We ran HSE on Sc3CuPt (P2/m) and found that its mean density of states in a window of roughly ±0.2 eV centred on E$_F$ is 0.534 states/eV per atom. When KTlBr$_2$ (R$\bar{3}$m, No. 166) (same cell size and shape as KTlI$_2$) is calculated with SevenNet-0 (machine-learned potential), the Hill-averaged shear modulus G$_H$ is 1.92 GPa, the VRH Young's modulus is 5.02 GPa, the elastic stiffness constant C$_{11}$ is 7.38 GPa, the elastic stiffness constant C$_{12}$ is 3.33 GPa, the elastic stiffness constant C$_{13}$ is 2.90 GPa and the elastic stiffness constant C$_{33}$ is 6.55 GPa.